{"formula": "α-quartz SiO2(10-10) with 7.6 vicinal silanols per nm²", "case": "reaction O-H* + HfCl4 → O-HfCl3* + HCl (first ligand exchange), slab model with a 1.31 nm² lateral cell", "xc": "r²SCAN+rVV10", "net Bader charge of the reacting Hf atom at the saddle point [e]": 2.48, "net Bader charge of the reacting Cl atom at the saddle point [e]": -0.35}
{"formula": "the gas-phase dissociative electron attachment e⁻ + GaH2(OMe) → GaH2 + OCH3⁻", "xc": "r²SCAN-D4//ωB97X-D3(BJ)", "remark": "not checked against measurements", "0 K thermochemical threshold energy [eV]": 2.41}